Computed values

r²SCAN+rVV10 gives a Cl atom (bonded to 3 Cu of the surface; one of 2 alike) of reacted InCl3 (split into ClIn (on Cu) and 2 × Cl (on Cu)) on bare Cu(111) (coverage 1.14 per nm²) (remark: other products may be lower) a minimum adsorbate–substrate bond length d(Cl–Cu) of 2.35 Å, a largest Cl(adsorbate)–Cu(surface) bond distance of 2.38 Å and a height above the topmost non-hydrogen atom of the adsorbate-free surface of 1.9 Å.

B2GP-PLYP-D3(BJ)//ωB97X-D3(BJ) predicts that electron-impact cracking of Ir(OAc)3 gas to Ir(OAc)2⁺ + OAc + 2e⁻ (remark: not checked against measurements) has a thermochemical threshold E_th(0 K) of 11.36 eV.

ωB97X-D3(BJ) gives gaseous PbH2⁺ (doublet, in loosely held pieces, cation of: lead dihydride) a charge on the Pb atom from Hirshfeld population analysis (HPA) of 0.88 e, a partial charge per H atom (Hirshfeld) of 0.06 e, a Hirshfeld atomic spin population of lead of 0.97 and a Hirshfeld spin density on each hydrogen atom of 0.01.

DD-RSH-CAM gives Ge on the Se site (Ge_Se) in 2H-Se2W (P63/mmc, #194) a luminescence band width at 300 K for capture of an electron by the defect with charge 0 of 0.31 eV.

PBE0-D3(BJ) gives gaseous [YMe3]2 a shortest Y–C bond distance between the central atom and a ligand of 2.360 Å, a longest yttrium-carbon distance from centre to ligand of 2.586 Å, an intrinsic atomic orbital charge on the central Y of 1.24 e, a Bader charge of the central Y atom of 1.96 e and a through-space distance between the two central atoms of 2.680 Å.

r²SCAN+rVV10 predicts that the reaction Mo(cht)(CO)2* + H2 → MoH(cht)(CO)2* + H* (with that H on an atom that held the fragment) on amorphous Si3N4 with 4.3 NH2 and 4.3 NH per nm², carrying the product of Mo(cht)(CO)3 → Mo(cht)(CO)2* + CO (1.16 nm² cell) (remark: not checked against measurements; a lower path may exist; its edge-sharing tetrahedra may be unusually reactive; one patch of a glass that a learned potential made; the reference surface relaxed to a lower form; the slab has a lower form) has an energy of the transition state with respect to the separated reactants of 0.95 eV.

r²SCAN+rVV10 predicts that the reaction Ru(EtCp)2 → C14H17Ru* + H* (by C-H scission, on the surface's metal atoms; Ru(EtCp)2 = bis(ethylcyclopentadienyl)ruthenium) at a full inhibitor layer of butanethiol (bound by BuSH → C4H9S* + ½ H2; 5.6 per nm²), less one molecule per cell, on clean (100)-oriented TiN surface (1.78 nm² supercell) (remark: not checked against measurements; from a constrained structure, not a true saddle; the inhibitors move aside, over an unknown barrier; the reference layer relaxed to a lower form) has an energy of the transition state with respect to the separated reactants of 2.32 eV, an activation energy from the adsorbed state of 2.94 eV and an E_TS(inhibited) − E_TS(uninhibited), each at its best site of 1.99 eV.

ωB97M-V/SMD//B3LYP-D4 with no outer waters gives the uptake of one C2H2O4 molecule by [NbO(OH)3(H2O)2](aq) to produce [NbO(C2O4)(OH)(H2O)2](aq) with loss of 2 H2O (ligand, in any protonation state: oxalate) (remark: not checked against measurements, and ωB97M-V/SMD's mean absolute error on binding constants is 8.1 log units) a log K_eq at 25 °C of 8.7 and a standard-state reaction Gibbs free energy (25 °C) of -49.6 kJ/mol.

r²SCAN ΔSCF on r²SCAN+rVV10 geometries gives a C atom (bonded to F and 2 C, and to Ir of the surface; one of 2 alike) of intact adsorbed hexafluorobutadiene on pristine Ir(111) (0.98 nm⁻² coverage) (remark: not checked against measurements) a core-level C 1s binding-energy shift (relative to C bonded to 2 C and F in gaseous C4F6, after adding the adsorbate-free surface's work function) of -3.31 eV, an initial-state part of the C 1s shift (relative to C bonded to 2 C and F in gaseous C4F6, after adding the adsorbate-free surface's work function) of 0.07 eV and a final-state (screening) part of the C 1s shift (relative to C bonded to 2 C and F in gaseous C4F6, after adding the adsorbate-free surface's work function) of -3.38 eV.

r²SCAN-D4//ωB97X-D3(BJ) predicts that the gas-phase dissociation EtPO3H2 → CH3CHP(O)(OH)2 + H (parent molecule: ethylphosphonic acid) (remark: not checked against measurements) has a bond dissociation energy at 0 K of 3.97 eV.

transition-state theory on rev-vdW-DF2//r²SCAN+rVV10 predicts that the reaction O-H* + MoO2Cl2 → O-MoO2Cl* + HCl at a full inhibitor layer of 3-hexyne (bound by hexyne + H* → C6H11*; 2.5 per nm²) on amorphous HfO2 with 6.7 OH per nm² (1.19 nm² cell, gas at 10 Pa) (remark: not checked against measurements; an unconfirmed saddle; one patch of a glass that a learned potential made; with estimated vibrations) has a log10(net TOF / s⁻¹) at 250 °C, without competing reactions of -4.6, a log10(net TOF / s⁻¹) at 400 °C, without competing reactions of -3.8 and a log10(net TOF / s⁻¹) at 550 °C, without competing reactions of -3.2.

detailed balance with unit sticking on rev-vdW-DF2 predicts that N2 on tetragonal WSi2(112) with Si termination (remark: this method missed its lab check on binding energies) has a log10 of the rate constant for desorption in s⁻¹ at 200 °C of 12.1, a log10 of the rate constant for desorption in s⁻¹ at 300 °C of 12.2 and a log10 of the rate constant for desorption in s⁻¹ at 400 °C of 12.2.

DD-RSH-CAM predicts that interstitial Mg in β-MoSi2 (P6222) (remark: the guest may have taken a host atom's site; this charge state isn't settled) has a nearest-neighbor Mg-Si distance (charge state 0) of 2.31 Å.

r²SCAN+rVV10 predicts that sphalerite-structure GaN:(Zn,Nb) with 25 at.% Zn and 12.5 at.% Nb relative to all cations (zero pressure, one Ga30Zn12Nb6N48 SQS) has an effective coordination of N atoms of 3.9 and a mean bond distance of N to its bonded neighbours of 1.964 Å.

GGA-PBEsol predicts that a 2-atom Ag cluster on bare cubic TaN(100), distorted (unreacted with the surface) (remark: the same calculation in r2SCAN+rVV10 missed its lab check; a soft, vacancy-free slab, unlike the real crystal) has an energy of the heaped or upright form less the flat-lying form of 0.88 eV.

vdW-DF2 predicts that BuPO3H2 adsorbed on bare RuO2(110) (coverage 0.85 per nm², intact) (remark: the same calculation in r2SCAN+rVV10 missed its lab check; at best metastable, as a reacted form is lower in r2SCAN+rVV10) has an energy of adsorption, negative when adsorption is favorable of -2.15 eV.

rev-vdW-DF2 predicts that scission of AlFI2* into AlFI* and I* on γ-TiAl(110) terminated by Al has a TS Al···I distance (bond cleavage) of 3.33 Å, a magnitude of the imaginary vibrational wavenumber at the saddle point, slab kept rigid of 32 cm-1, a net Bader charge of the adsorbate at the transition state of -1.37 e and a ΔE_ZPE‡ for the forward reaction of -0.01 eV.

r²SCAN gives an In atom (bonded to 4 O and 1 H; to 4 O without the defect; 1.92 Å from the defect) at interstitial H (charge -1; as H on metal; nearest metals In at 1.8 Å, In at 1.9 Å, Zn at 2.6 Å, Ga at 2.8 Å and In at 3.4 Å) in amorphous InGaZnO4 with a low mass density of 5.24 g cm⁻³ (remark: not checked against measurements; a learned potential made the glass; usually not the lowest form at this charge; includes a lasting rearrangement of the glass; without the cell's charged background, about 0.2 eV higher per unit of positive charge; with the core hole its sign may differ) an initial-state contribution to the In 1s binding energy shift from the average over In atoms in the defect-free film of 0.18 eV and an initial-state indium 1s core-electron binding energy minus that of the same atom without the defect of 0.20 eV.

RPBE//r²SCAN+rVV10 predicts that the reaction Mo(PhEt)2 → Mo(PhEt)* + PhEt* (Mo(PhEt)2 = bis(ethylbenzene)molybdenum) on bare Mo(110) surface (1.12 nm² supercell) (remark: not checked against measurements; a structure isn't fully relaxed) has a ΔE_r for forming the adsorbed products from the non-interacting reactants of -1.52 eV.

PBE0-D3(BJ)//ωB97X-D3(BJ) gives the gas-phase dissociative ionization e⁻ + TiCl4(PMe3) → TiCl4⁺ + PMe3 + 2 e⁻ (remark: not checked against measurements) a thermochemical threshold E_th(0 K) of 12.10 eV.

scalar-relativistic PBE0 gives an isolated pair of neutral Na and Ba atoms (lowest electronic state found, relative to the separate atoms) (remark: not checked against measurements) an interaction energy ΔE_int at 3 Å of 0.222 eV, an interaction energy ΔE_int at 3.25 Å of -0.108 eV and an interaction energy ΔE_int at 3.5 Å of -0.285 eV.

scalar-relativistic r²SCAN predicts that a two-atom system of uncharged Mg and Te in free space (lowest-energy electronic solution found, head-on encounter, energy as E_CM) (remark: not checked against measurements) has a distance of closest approach at 1 eV of 1.934 Å, a distance of closest approach at 3 eV of 1.821 Å, a distance of closest approach at 10 eV of 1.596 Å, a distance of closest approach at 30 eV of 1.316 Å, a distance of closest approach at 100 eV of 1.013 Å and a distance of closest approach at 300 eV of 0.778 Å.

PBEsol (partly with r²SCAN force constants) + T-matrix and Boltzmann transport predicts that S on the As site (S_As) in zinc-blende AlAs (defects of charge +1 at 1×10²⁰ cm⁻³, 300 K, single-mode relaxation time approximation, no scattering by free electrons or holes) (remark: the same calculation in r2SCAN missed its lab check on dopants that give free carriers; the defect's scattering is probably a little low) has a phonon frequency at 50% cumulative lattice thermal conductivity of 1.6 THz and a MFP at the 50% point of the phonon thermal conductivity accumulation function of 470 nm.

r²SCAN-D4/SMD//B3LYP-D4 with 12 explicit outer waters gives the aqueous equilibrium [Pt(OH)6]²⁻ + Cl⁻ + H⁺ ⇌ [PtCl(OH)5]²⁻ + H2O (remark: not checked against measurements, and ωB97M-V/SMD's mean absolute error on binding constants is 1.8 log units) a log K_eq at 25 °C of 4.4.